Nd4N2Se3 in C2/m by HSE06 (remark: 4f levels left out) => theoretical least direct gap 2.06 eV
BSe (boron monoselenide) in R-3m by r²SCAN+D4 => theoretical least direct gap 3.29 eV
hexagonal zinc(II) sulfide by HSE06 => theoretical least direct gap 3.44 eV; vs lab value: band gap = 3.91 eV (2H, 2 K, gap at Gamma)
β-lead(II) tellurite by HSE06 => theoretical least direct gap 4.14 eV